Simulation summary

* Au4In3Sn in Pmm2: r2SCAN meta-GGA 450 nm reflectance 79 %, 550 nm reflectance 80 %, 633 nm reflectance 80 %, 650 nm reflectance 80 %
* Hf3Re2Tl in P4/mmm: r2SCAN meta-GGA 450 nm reflectance 55 %, 550 nm reflectance 53 %, 633 nm reflectance 50 %, 650 nm reflectance 50 %
* Cu2HfSi in Cmcm: r2SCAN meta-GGA 450 nm reflectance 50 %, 550 nm reflectance 51 %, 633 nm reflectance 54 %, 650 nm reflectance 54 %
* Rb2PtNpO6 in I4/mmm: r2SCAN meta-GGA 450 nm reflectance 18 %, 550 nm reflectance 22 %, 633 nm reflectance 29 %, 650 nm reflectance 28 %
* K2Ag in P6/mmm: r2SCAN meta-GGA 450 nm reflectance 53 %, 550 nm reflectance 59 %, 633 nm reflectance 54 %, 650 nm reflectance 52 %
* Ta2Fe3Si in P63/mmc: r2SCAN meta-GGA 450 nm reflectance 57 %, 550 nm reflectance 53 %, 633 nm reflectance 57 %, 650 nm reflectance 57 %
* Pd2AgAs in P4/mmm: r2SCAN meta-GGA 450 nm reflectance 52 %, 550 nm reflectance 56 %, 633 nm reflectance 63 %, 650 nm reflectance 64 %
* YAgSn2 in P4/mmm: r2SCAN meta-GGA 450 nm reflectance 60 %, 550 nm reflectance 63 %, 633 nm reflectance 66 %, 650 nm reflectance 67 %
* Ni2Al in C2/m: r2SCAN meta-GGA 450 nm reflectance 51 %, 550 nm reflectance 59 %, 633 nm reflectance 62 %, 650 nm reflectance 63 %
* TaNb2Zn in P4/mmm: r2SCAN meta-GGA 450 nm reflectance 56 %, 550 nm reflectance 59 %, 633 nm reflectance 59 %, 650 nm reflectance 60 %
* Mg2PdAu4Zn in P4/mmm: r2SCAN meta-GGA 450 nm reflectance 65 %, 550 nm reflectance 67 %, 633 nm reflectance 69 %, 650 nm reflectance 71 %
* NdNi2Bi2 in P4/nmm: r2SCAN meta-GGA 450 nm reflectance 42 %, 550 nm reflectance 52 %, 633 nm reflectance 54 %, 650 nm reflectance 55 %
* Li2NbO3 in Immm: r2SCAN meta-GGA 450 nm reflectance 9 %, 550 nm reflectance 33 %, 633 nm reflectance 34 %, 650 nm reflectance 34 %
* SrPtAuSn2 in P4/nmm: r2SCAN meta-GGA 450 nm reflectance 55 %, 550 nm reflectance 62 %, 633 nm reflectance 64 %, 650 nm reflectance 63 %
* SrPdAuSi2 in I-4m2: r2SCAN meta-GGA 450 nm reflectance 35 %, 550 nm reflectance 50 %, 633 nm reflectance 55 %, 650 nm reflectance 55 %
* CaMgCu4 in F-43m: r2SCAN meta-GGA 450 nm reflectance 53 %, 550 nm reflectance 70 %, 633 nm reflectance 73 %, 650 nm reflectance 73 %
* Sr4Cu3Au in Pmm2: r2SCAN meta-GGA 450 nm reflectance 48 %, 550 nm reflectance 61 %, 633 nm reflectance 60 %, 650 nm reflectance 59 %
* FeCo2Ir in P4/mmm: r2SCAN meta-GGA 450 nm reflectance 61 %, 550 nm reflectance 64 %, 633 nm reflectance 66 %, 650 nm reflectance 66 %
* YAlGe2 in I4/mmm: r2SCAN meta-GGA 450 nm reflectance 52 %, 550 nm reflectance 53 %, 633 nm reflectance 50 %, 650 nm reflectance 49 %
* MnCo2GaC in P4/mmm: r2SCAN meta-GGA 450 nm reflectance 42 %, 550 nm reflectance 47 %, 633 nm reflectance 48 %, 650 nm reflectance 48 %
* TiNi2ZnAl4 in I4/mmm: r2SCAN meta-GGA 450 nm reflectance 48 %, 550 nm reflectance 49 %, 633 nm reflectance 50 %, 650 nm reflectance 51 %
* Sc5IrZn4 in P4/mmm: r2SCAN meta-GGA 450 nm reflectance 43 %, 550 nm reflectance 46 %, 633 nm reflectance 50 %, 650 nm reflectance 52 %
* Sc4MgRu2Ga in R-3m: r2SCAN meta-GGA 450 nm reflectance 44 %, 550 nm reflectance 51 %, 633 nm reflectance 46 %, 650 nm reflectance 45 %
* Sc2CrRh5B2 in P4/mbm: r2SCAN meta-GGA 450 nm reflectance 48 %, 550 nm reflectance 52 %, 633 nm reflectance 55 %, 650 nm reflectance 55 %
* CrRhPd2 in P4/mmm: r2SCAN meta-GGA 450 nm reflectance 62 %, 550 nm reflectance 64 %, 633 nm reflectance 72 %, 650 nm reflectance 74 %
* La2Pt3Al4Si in P-4m2: r2SCAN meta-GGA 450 nm reflectance 50 %, 550 nm reflectance 50 %, 633 nm reflectance 54 %, 650 nm reflectance 55 %
* Fe5GaAl2 in I4/mmm: r2SCAN meta-GGA 450 nm reflectance 48 %, 550 nm reflectance 51 %, 633 nm reflectance 51 %, 650 nm reflectance 53 %
* Pd4PtIn5 in P4/mmm: r2SCAN meta-GGA 450 nm reflectance 42 %, 550 nm reflectance 45 %, 633 nm reflectance 46 %, 650 nm reflectance 51 %
* SrPt2Si in P6_222: r2SCAN meta-GGA 450 nm reflectance 44 %, 550 nm reflectance 40 %, 633 nm reflectance 38 %, 650 nm reflectance 39 %
* NbNi2B2 in Cmc2_1: r2SCAN meta-GGA 450 nm reflectance 49 %, 550 nm reflectance 53 %, 633 nm reflectance 55 %, 650 nm reflectance 55 %
* Ni5GeSb in P4/mmm: r2SCAN meta-GGA 450 nm reflectance 42 %, 550 nm reflectance 56 %, 633 nm reflectance 58 %, 650 nm reflectance 58 %
* Ag5AtF4 in C2/m: r2SCAN meta-GGA 450 nm reflectance 24 %, 550 nm reflectance 21 %, 633 nm reflectance 21 %, 650 nm reflectance 21 %